DFT results

DFT-PBE predicts that trigonal Cd$_{3}$Se$_{2}$Te(11$\bar{2}$0) (P3m1, no. 156) (film 4.4 angstroms in thickness) has an ionization energy of 5.52 eV.
DFT-PBEsol gives trigonal CaCd$_{2}$As$_{2}$(11$\bar{2}$0) (P$\bar{3}$m1, no. 164) (film 4.4 angstroms in thickness) an ionization energy of 4.73 eV.
DFT-PBE predicts that rhombohedral C(10$\bar{1}$1) (R$\bar{3}$, no. 148) (10.3 Å slab, dangling bonds saturated with H) has an ionization energy of 3.99 eV.
DFT (LDA) gives rhombohedral LiGaAsI(11$\bar{2}$0) (R3m, no. 160) (film 12.4 angstroms in thickness) an ionization energy of 5.24 eV.
DFT-PBE predicts that hexagonal delafossite CuScO$_{2}$(11$\bar{2}$0) (film 6.4 angstroms in thickness) has an ionization energy of 4.21 eV.
HSE06@PBE predicts that tetragonal Ca$_{3}$BN$_{3}$(110) (P4/mmm, no. 123) (film 12.6 angstroms in thickness) has an ionization energy of 3.51 eV.
HSE06@PBE predicts that CuPt-ordered InGaP$_{2}$(11$\bar{2}$0) (R3m, no. 160) (film 8.1 angstroms in thickness) has an ionization energy of 5.70 eV.
DFT (LDA) predicts that orthorhombic GeSiO$_{4}$(100) (Cmmm, no. 65) (film 6.1 angstroms in thickness) has an ionization energy of 8.61 eV.
AM05 predicts that a 2D slab of WS$_{2}$ has an ionization energy of 5.63 eV.
DFT-PBE predicts that a 2D slab of Hf$_{2}$SnS$_{3}$Se$_{3}$ has an ionization energy of 5.97 eV.
Measurements on AlN (P63mc) find an ionisation energy of 9.5 eV (air-exposed epitaxial film, unchanged after sputter and anneal, synchrotron ARUPS). DFT-PBE gives wurtzite AlN(10$\bar{1}$0) (film 8.1 angstroms in thickness) an ionization energy of 5.61 eV.
TPSS predicts that tetragonal Hf$_{2}$N$_{2}$O(101) (I4/mmm, no. 139) (film 7.4 angstroms in thickness) has an ionization energy of 4.95 eV.
DFT-PBE predicts that a 2D slab of Al$_{4}$Ga$_{2}$Te$_{3}$Se$_{3}$ (remark: doubtful) has an ionization energy of 5.29 eV.
DFT-PBEsol predicts that rhombohedral CdZn$_{4}$S$_{5}$(11$\bar{2}$0) (R3m, no. 160) (film 7.7 angstroms in thickness) has an ionization energy of 6.05 eV.
DFT-PBEsol gives a thin film exposing the (11$\bar{2}$0) face of MgSiAs$_{2}$ (roughly 10 angstroms thick, using the ordered phase's crystallographic axes) an ionization energy of 4.73 eV.
DFT (r2SCAN) gives neutral C on the Ge site (C$_{\mathrm{Ge}}$) in a sheet of GeC (supercell size: 32 atoms) an ionization energy of 4.99 eV.